Simulation summary

## Cd5S2Se3 (R3m)
r2SCAN results
lowest optical phonon at the zone centre (negative if imaginary): 24.89 cm⁻¹
mean lattice thermal conductivity at 300 K: 6.416 W/(m K)
lattice thermal conductivity across the c axis at 300 K: 6.685 W/(m K)
mean lattice thermal conductivity at 300 K with a single isotope of each element: 6.563 W/(m K)

## ordered PtS0.5Se0.5 (P-4m2, No. 115), under uniaxial strain of -2% in the [110] direction
PBEsol results
lowest optical phonon at the zone centre (negative if imaginary): 96.56 cm⁻¹